Simulation summary

compound & case & method & remark & equilibrium trap charge state with E_F at E_v of a-In2O3 [e] & equilibrium defect charge in the n-type limit, E_F = E_C of amorphous In2O3 [e] \\
\hline
O vacancy with added NH near the interface of amorphous HfO2 on amorphous In2O3 & distance from interface 1 into the amorphous In2O3: 2.4 Å & TASK & one site in one model; shallow levels aren't counted; the passivant doesn't stay bonded at the defect; includes a wider rearrangement of the stack; its depth differs with its charge & 4 & 0.00 \\